First-principles data

Task: estimate the ωB97X-D3(BJ) result for gaseous La(NH2)(OEt)2 (name: amidodiethoxolanthanum).
Answer: La–N separation 2.316 Å, La–O interatomic distance (central atom to ligand) 2.193 Å, angle subtended at La by N and O 114 ° and angle subtended at La by two O atoms 121 °